{"formula": "Co1 K5 O2 Se1", "sg": "P4/mmm", "case": "V_Co^0 center, 36-site supercell", "xc": "DFT-PBEsol", "net spin moment of the cell [μB]": 7, "largest spin moment on one atom [μB]": 1.793}
{"formula": "Na1 Rb1 S2 Zn1", "sg": "C2/c", "case": "Cu_Zn center, 1/6 substitution", "xc": "DFT-r2SCAN", "net spin moment of the cell [μB]": 1, "largest spin moment on one atom [μB]": 0.428}
{"formula": "C4 Cd1 Hg1 N4 S4", "sg": "P1", "case": "V_N^0 center, 28-site supercell", "xc": "DFT-r2SCAN", "net spin moment of the cell [μB]": 1, "largest spin moment on one atom [μB]": 0.279}
{"formula": "tricalcium uranate", "sg": "R-3", "case": "Sc_Ca center, 1/12 substitution", "xc": "DFT-PBEsol", "net spin moment of the cell [μB]": 1, "largest spin moment on one atom [μB]": 0.227}
{"formula": "Cl6 K2 Sb1 Tl1", "sg": "R3", "case": "V_K^0 center (site 1 of 2), 30-site supercell", "xc": "DFT-r2SCAN", "remark": "doubtful: the moment doesn't fit the electron count, so bands are partly filled on this k-mesh", "net spin moment of the cell [μB]": 0.778, "largest spin moment on one atom [μB]": 0.156}
{"formula": "α-gallium telluride", "case": "Ni_Ga center (site 1 of 3), 1/18 substitution", "xc": "DSH", "remark": "doubtful", "net spin moment of the cell [μB]": 1}
{"formula": "Ti7V3Si6", "sg": "P-62m", "case": "Mo substituting for V, 1 in 6", "xc": "DFT (LDA)", "remark": "doubtful", "net spin moment of the cell [μB]": 2.565}
{"formula": "monazite-type bismuth phosphate", "case": "Mo_P center, 1/4 substitution", "xc": "DFT-PBEsol", "net spin moment of the cell [μB]": 1}